Simulation summary

According to SOGGA, an As_{Cr} center in Cr (Im-3m, cubic) (substitution level 1/32) has an electronic density of states near the Fermi level (within about 0.4 eV) of 0.749 states/eV per atom.